* H-covered Si(111), reaction Si3H8(g) + H* → SiH3* + Si2H6(g) (exchange with a surface group; the molecule's Si atom gives one of its own H atoms to the leaving group, and takes the surface's) at a surface Si atom, 1.15 nm² cell: r2SCAN+rVV10 (remark: not checked against measurements) E_ads before reaction (negative = bound) -0.28 eV, energy change on going from the separated reactants to the separated products -0.24 eV, ΔE_rxn from the separated reactants to the adsorbed products, prior to desorption -0.48 eV, energy cost of desorbing the gaseous product from the surface 0.24 eV